Computed values

Calculations on hexagonal RuMo3N4 (#187) with MACE-MPA-0 (machine-learned potential) yield a C44 of 108.2 GPa, an isotropic Poisson ratio (VRH) of 0.326, a polycrystalline longitudinal sound velocity of 7.588 km s⁻¹, a polycrystalline transverse sound velocity of 3.860 km s⁻¹ and a Debye temperature Θ_D from the average sound velocity of 600.1 K.